First-principles data

A nanosheet of TaSnSe4 (tantalum tin selenide) was studied in PBE, where its DOS within ~0.2 eV of EF equals 0.440 states/eV per atom. Within r2SCAN, TiNbAl6 (space group Cmmm) (-1% uniaxial strain along [100]) is found to have a DOS within ~0.2 eV of EF of 0.286 states/eV per atom, a total energy per atom referenced to zero strain of 1.532 meV/atom and a uniaxial stress σ (positive in tension) of -3.208 GPa. Within PBEsol, NbW2 (space group Fmmm) is found to have a DOS within ~0.2 eV of EF of 0.443 states/eV per atom and an average vF of 8.313 10⁵ m/s. Within PBE, HgSiN2 (space group P3m1) (-1.2% biaxial strain in the (11-20) plane) (remark: doubtful) is found to have a DOS within ~0.2 eV of EF of 0.070 states/eV per atom. Within optB88-vdW, WSnSe4 (space group P3m1) is found to have a DOS within ~0.2 eV of EF of 0.275 states/eV per atom. Within PBE, Ni3AgIn6 (space group P3m1) (-2.4% biaxial strain in the (11-20) plane) is found to have a DOS within ~0.2 eV of EF of 0.263 states/eV per atom. Within AM05, RhCuAl4 (space group I422) (+2% uniaxial strain along [110]) is found to have a DOS within ~0.2 eV of EF of 0.376 states/eV per atom, a total energy per atom referenced to zero strain of 2.498 meV/atom and a uniaxial stress σ (positive in tension) of 2.862 GPa. CSi3 (space group P3m1, trigonal) (-1.2% biaxial strain in the (0001) plane) was studied in PBE, where its DOS within ~0.2 eV of EF equals 0.209 states/eV per atom, its total energy per atom referenced to zero strain equals 3.172 meV/atom and its half-trace of the in-plane stress tensor (compression negative) equals -2.277 GPa. TaS4 (tantalum sulfide) (space group P4/mcc, tetragonal) was studied in vdW-DF-C09, where its DOS within ~0.2 eV of EF equals 0.217 states/eV per atom. Within PBE+D3(BJ), BiTaAs2Cl2 (space group P-6m2) is found to have a DOS within ~0.2 eV of EF of 0.513 states/eV per atom. the Pd-Ni compound PdNi3 (space group Fm-3m, cubic) was studied in SCAN, where its DOS within ~0.2 eV of EF equals 0.926 states/eV per atom, its average vF equals 3.899 10⁵ m/s, its spin polarization near EF equals -69.76 % and its largest on-site spin moment equals 0.787 Bohr magnetons. Within PBE, the Ta-Nb-V compound TaNbV (space group Imma, orthorhombic) (-1.5% biaxial strain in the (001) plane) (remark: doubtful: the average over energy may be far from the value at the Fermi level itself, and can even change the other way) is found to have a DOS within ~0.2 eV of EF of 0.986 states/eV per atom. Within TPSS, ZrMoN2 (space group R-3m) (at 10 GPa) is found to have a DOS within ~0.2 eV of EF of 0.502 states/eV per atom and an average vF of 5.002 10⁵ m/s. Within LDA, rock salt InSb (+1.5% biaxial strain in the (001) plane, other dimensions held) is found to have a DOS within ~0.2 eV of EF of 0.610 states/eV per atom, an average vF of 10.27 10⁵ m/s, a total energy per atom referenced to zero strain of 4.306 meV/atom and a half-trace of the in-plane stress tensor (compression negative) of 2.072 GPa. Within PBE, CuGeSe2 (space group P4mm, tetragonal) is found to have a DOS within ~0.2 eV of EF of 0.339 states/eV per atom and an average vF of 6.275 10⁵ m/s. Ag3Cu3Sn2 (space group Pm) (-0.75% biaxial strain in the (001) plane) was studied in vdW-DF-C09, where its DOS within ~0.2 eV of EF equals 0.226 states/eV per atom.